According to r2SCAN, TiV4Mo5 (P4/mmm) has an average Bader volume of Ti of 10.3 Å3, an average Bader volume of V of 10.8 Å3 and an average Bader volume of Mo of 18.4 Å3.